First-principles data

Compound; Symmetry; System; Functional; Remark; Result
tetragonal Ti₂C; P4₂/mnm; -; r2SCAN; -; "resistivity from phonons at 300 K (in the basal plane) 31.06 μΩ cm; resistivity from phonons at 300 K (along c) 20.42 μΩ cm; electron-phonon coupling constant λ 0.381; electrons' mean free path at 300 K 4.600 nm"
hexagonal VWN₂; P-62m; -; PBEsol; doubtful: the cell and its end members may not have kept one structure; energy of mixing from WN and VN in the P-6m2 structure -98.11 meV/atom
trigonal NiSe₂; P-3m1; (0001) plane strained biaxially by -2.4%; r2SCAN+D3(BJ); -; "density of states within about 0.2 eV of the Fermi level 0.445 states/eV per atom; mean Fermi velocity 4.915 10⁵ m/s; energy relative to the unstrained cell 13.20 meV/atom; mean in-plane stress, positive in tension -4.843 GPa"
SrCa4S5; C2/m; -; MACE-MPA-0 (machine-learned potential); -; formation energy -2.15 eV/atom
Zn2PtAg; P4/mmm; -; rev-vdW-DF2; -; density of states within about 0.2 eV of the Fermi level 0.285 states/eV per atom
tetragonal RuPt; P4/mmm; -; PBEsol; -; volume 14.1 Å³/atom
Ni2CuAl; P4/mmm; -; r2SCAN; -; "density of states within about 0.2 eV of the Fermi level 0.248 states/eV per atom; shear modulus (Hill average) 87.06 GPa; Young's modulus (Hill average) 226.1 GPa; elastic constant C11 273.2 GPa; elastic constant C12 118.0 GPa; elastic constant C13 167.3 GPa"
SrPb2F6; Immm; -; r2SCAN+rVV10; -; mean electron effective mass 0.76 m_e
delta-Al3Ni2; P-3m1; -1% uniaxial strain along [11-20]; PBEsol; -; lowest optical phonon at the zone centre (negative if imaginary) 202.6 cm⁻¹
trigonal InGa₅P₅Sb; P3m1; +2.4% (0001) biaxial strain, out-of-plane dimension fixed; SevenNet-0 (machine-learned potential); -; lowest optical phonon at the zone centre (negative if imaginary) 29.34 cm⁻¹
trigonal CaMg₂P₂; P-3m1; -; PET-OMAD-S (machine-learned potential); -; "elastic constant C44 45.86 GPa; Poisson's ratio (Hill average) 0.210; longitudinal speed of sound in a polycrystal 6.816 km/s; transverse speed of sound in a polycrystal 4.130 km/s; elastic Debye temperature 491.6 K"
rhombohedral CaSnTe₂; R-3m; -; PBEsol; doubtful; "mean electronic relative permittivity 12.53; long-wavelength refractive index (mean over directions) 3.540"
hexagonal-diamond Ge; P6₃/mmc; -3% strain applied along the [1-100] axis; r2SCAN; -; "energy relative to the unstrained cell 10.31 meV/atom; uniaxial stress, positive in tension -4.495 GPa"
tetragonal MoNi₄; I4/m; -; r2SCAN+rVV10; -; "density of states within about 0.2 eV of the Fermi level 0.973 states/eV per atom; Drude plasma energy (mean over directions) 3.265 eV; Drude plasma energy (along c) 3.821 eV; resistivity times mean free path, ρλ (mean over directions) 10.94 10⁻¹⁶ Ω m²; resistivity times mean free path, ρλ (in the basal plane) 12.49 10⁻¹⁶ Ω m²; resistivity times mean free path, ρλ (along c) 8.765 10⁻¹⁶ Ω m²"
orthorhombic NbVO₅; Ama2; (001) plane strained biaxially by +2.4%; MACE-MPA-0 (machine-learned potential); -; volume 21.4 Å³/atom
monoclinic Sc₄TiVNi₆; C2/m; using the Sc₄TiVPd₆ cell parameters; PBEsol; without LO-TO splitting; highest zone-center phonon frequency 256 cm-1
orthorhombic Na₃Li₃TePo₂; Imm2; +0.75% strain applied along the [001] axis; PBEsol+D3(BJ); -; "energy relative to the unstrained cell 0.143 meV/atom; uniaxial stress, positive in tension 0.217 GPa"
tetragonal BaHgF₄; P4/mmm; -; BLYP; without LO-TO splitting; highest zone-center phonon frequency 361 cm-1
trigonal Al₆As₅Sb; P3m1; -; PBEsol; -; mean electron effective mass 0.32 m_e
orthorhombic Nb₄Mo₃Pt; Pmmm; (001) plane strained biaxially by +4.5%; PBEsol; without LO-TO splitting; highest zone-center phonon frequency 247 cm-1
TiMoSi4; C2/m; -; WC; -; density of states within about 0.2 eV of the Fermi level 0.331 states/eV per atom
rhombohedral Ca₃La₂; R-3m; -; r2SCAN; -; density of states within about 0.2 eV of the Fermi level 1.224 states/eV per atom
rhombohedral Cs₄BeSb₂; R-3m; -; r2SCAN+D3(BJ)-ATM; without LO-TO splitting; highest zone-center phonon frequency 715 cm-1
Sr2Sc; R-3m; -; r2SCAN; -; "density 2.884 g/cm³; mean distance to the nearest neighbour 3.688 Å; lattice constant a 3.933 Å; lattice constant c 28.39 Å; mean distance from the Sc site to its 12 nearest neighbours 3.811 Å"